Q: What does r2SCAN+rVV10 with HSE06 band edges give for the 1L WS2/ZrSiS interface (remark: this method failed a lab check: a barrier's change between two contacts, against spectra)?
A: The Schottky barrier Φn is 1.066 eV and the Schottky barrier Φp is 1.00 eV.

Q: What does r2SCAN+rVV10 give for CrSb(10-10) on a BeO(10-10) substrate?
A: The shortest interatomic distance across the interface is 2.88 Å and the interfacial dipole energy is -0.25 eV.

Q: What does r2SCAN with HSE06 band edges give for the interface between MgAu and ZnO(10-10) (remark: this method failed its lab check)?
A: The Schottky barrier Φn is -0.03 eV and the Schottky barrier Φp is 2.53 eV.

Q: What does r2SCAN+rVV10 with HSE06 band edges give for AlInAs2(100) [zincblende (110)] contacted by hexagonal Co(0001) (remark: this method failed a lab check: a barrier's change between two metals on one substrate)?
A: The Schottky barrier Φn is 0.47 eV and the Schottky barrier Φp is 0.92 eV.

Task: estimate the r2SCAN+rVV10 result for MoC(10-11) on a MgO2H2(0001) substrate (remark: this method failed a lab check: work of separation).
Answer: W_sep 0.73 J m⁻²

Task: estimate the r2SCAN result for Ir3Si/a-HfSiO4 (remark: a learned potential made the glass).
Answer: work function Φ of the detached electrode 4.981 eV and work of separation W_sep without relaxation 0.881 J m⁻²

Q: What does r2SCAN+rVV10 give for Pnma Ru4Si3(001) on I-42d MgGeP2(110)?
A: The shortest interatomic distance across the interface is 2.27 Å and the interfacial dipole energy is 0.07 eV.

Q: What does r2SCAN give for H as an interstitial at the interface of GaAs on Ge(001) (0.78×10¹⁴ per cm²) (remark: another sort of site lies lower)?
A: The interfacial segregation energy (Ge bulk reference) is -0.17 eV and the segregation energy from bulk GaAs is -0.52 eV.

Task: estimate the r2SCAN result for Hg in the Mo matrix (T = 650 K).
Answer: GB segregation free energy -1.283 eV, minimum segregation energy -1.574 eV and volume change per solute atom 3.710 Å^3

Task: estimate the r2SCAN with HSE06 band edges result for crystalline Rh/a-HfO2 (remark: a learned potential made the glass; doubtful).
Answer: Schottky barrier Φp 2.988 eV

Task: estimate the r2SCAN result for the interface between Al and CdSe(0001).
Answer: interface energy per unit area 0.31 J m⁻²

Q: What does r2SCAN+rVV10 give for CeO2(111) with a Pt(111) overlayer (remark: this method failed a lab check: a work of adhesion's change between two substrates)?
A: The W_sep is 1.42 J m⁻², the adhesion work (no more than twice the surface energy of the metal) is 1.42 J m⁻² and the Young contact angle θY is 109 °.

Task: estimate the r2SCAN with hybrid band edges result for a GaAs channel with an a-Nb2O5 dielectric (remark: a learned potential made the glass; this method failed its lab check).
Answer: electron injection barrier 0.616 eV and hole injection barrier 3.42 eV

Q: What does a dielectric-dependent hybrid+SOC give for NaNbO3/YSc0.25In0.75O3 on NaNbO3(001)?
A: The valence band step from YSc0.25In0.75O3 to NaNbO3 is -0.442 eV, the computed Eg(NaNbO3) is 3.531 eV and the computed Eg(YSc0.25In0.75O3) is 5.511 eV.

Task: estimate the r2SCAN+rVV10 result for P63/mmc Sr(10-10) on Pm-3m ZrRu(110).
Answer: W_sep 1.84 J m⁻², shortest interatomic distance across the interface 2.85 Å and contact potential -1.65 eV

Task: estimate the r2SCAN+rVV10 result for Bi(01-12) on a Cu3PSe4(110) substrate (remark: this method failed a lab check: work of separation).
Answer: W_sep 0.33 J m⁻²

Task: estimate the r2SCAN result for the interface between Ta2B and GaN(10-10).
Answer: interface energy per unit area 1.88 J m⁻²

Q: What does r2SCAN give for Sc_Al or Sc_Ga at the AlN/GaN(0001) interface (0.71·10¹⁴ at./cm²)?
A: The segregation energy from bulk GaN is -0.21 eV, the segregation energy from bulk AlN is 0.03 eV and the change in band lineup (AlN minus GaN) is 0.01 eV.

Q: What does r2SCAN give for Fe3Mg/a-Al2O3 (remark: a learned potential made the glass; this method failed a lab check: effective work function on HfO₂)?
A: The Φm,eff is 3.540 eV.

Q: What does r2SCAN+rVV10 give for P6/mmm TaB2(10-11) on P4/mmm BaNb4O6(001)?
A: The W_sep is 1.50 J m⁻², the shortest interatomic distance across the interface is 2.28 Å and the contact potential is 1.35 eV.

Task: estimate the r2SCAN+rVV10 with HSE06 band edges result for R-3m GeSb2Te4(0001) on P63/mmc Zr2N2S(0001).
Answer: valence band step from Zr2N2S to GeSb2Te4 1.11 eV

Task: estimate the r2SCAN+rVV10 with HSE06 band edges result for the CaZn2As2(0001)/YPO4(100) heterointerface.
Answer: valence band step from YPO4 to CaZn2As2 4.65 eV and conduction band step from YPO4 to CaZn2As2 -2.01 eV

Q: What does r2SCAN+rVV10 give for CuCrO2(01-12) on a KMgH3(110) substrate?
A: The W_sep is 0.91 J m⁻², the shortest interatomic distance across the interface is 1.66 Å and the interfacial dipole energy is 0.81 eV.

Task: estimate the r2SCAN with HSE06 band edges result for ScAs on AlGaSb2(001) (remark: this method failed a lab check: a barrier's change between two contacts on one III–V crystal; this method failed a lab check: a barrier's change between two nitrides or other such compounds on Si or Ge).
Answer: Schottky barrier Φn 0.29 eV and Schottky barrier Φp 0.55 eV

Task: estimate the r2SCAN+rVV10 result for NbC(001) with a TiN(001) overlayer.
Answer: W_sep 1.29 J m⁻², adhesion work (no more than twice the surface energy of the metal) 1.29 J m⁻², Young contact angle θY 106 ° and film–substrate separation 2.48 Å

Q: What does HSE06+SOC give for In0.375Al0.0625Ga0.5625As/In0.8125Ga0.1875As0.125P0.875 on InP(001)?
A: The conduction band step from In0.375Al0.0625Ga0.5625As to In0.8125Ga0.1875As0.125P0.875 is 0.195 eV, the valence band step from In0.8125Ga0.1875As0.125P0.875 to In0.375Al0.0625Ga0.5625As is 0.346 eV, the computed Eg(In0.375Al0.0625Ga0.5625As) is 0.719 eV and the computed Eg(In0.8125Ga0.1875As0.125P0.875) is 1.259 eV.

Task: estimate the r2SCAN result for Pt impurity at the Ni site of the NiSi(010)/Si(001) heterointerface (1.69·10¹⁴ at./cm²) (remark: an idealized interface; this method failed its lab check).
Answer: energy on the substitutional site in the interior of Si relative to the main interface site 1.96 eV, site energy when replacing nickel in the second atomic layer of NiSi, with the main interface site taken as zero 0.00 eV, relative energy ΔE at the substitutional Ni site in the third atomic layer of NiSi (main interface site taken as zero) 0.53 eV and site energy when replacing nickel in the interior of NiSi, with the main interface site taken as zero 0.53 eV

Task: estimate the r2SCAN+rVV10 result for SnO2(110) with a Zr(0001) overlayer (remark: this method failed its lab check).
Answer: W_sep 3.34 J m⁻², adhesion work (no more than twice the surface energy of the metal) 3.34 J m⁻² and Young contact angle θY 44 °

Q: What does r2SCAN give for crystalline CrTa on amorphous HfO2 with 7 O/nm² between them (remark: a learned potential made the glass; this method failed its lab check)?
A: The Φm,eff is 4.372 eV.

Task: estimate the r2SCAN result for ReSi3/a-ZrO2 (remark: a learned potential made the glass).
Answer: work function Φ of the detached electrode 4.727 eV and work of separation W_sep without relaxation 2.072 J m⁻²

Q: What does a dielectric-dependent hybrid+SOC give for CaSnO3/SrSnO3 on CaSnO3(001)?
A: The valence band step from SrSnO3 to CaSnO3 is -0.010 eV, the computed Eg(CaSnO3) is 4.986 eV and the computed Eg(SrSnO3) is 4.523 eV.

Task: estimate the r2SCAN with hybrid band edges result for a GaN channel with an a-Ga0.9Y0.1O1.29N0.14 dielectric (remark: a learned potential made the glass).
Answer: hole injection barrier 0.757 eV